First-principles data

am-InGaZnO<sub>4</sub>, O atom (bonded to 1 In, 1 Ga and 2 Zn; 2.88 Å from the defect) at an O vacancy holding one H (charge +1; as H on metal; the missing O was bonded to 1 In, 2 Ga and 1 Zn; nearest metals Ga at 1.9 Å, Zn at 2.1 Å, In at 2.3 Å, Ga at 2.5 Å and Ga at 2.9 Å) | LAK on r2SCAN geometries (remark: such values missed their lab check; a learned potential made the glass) | ¹⁷O C_Q 2.59 MHz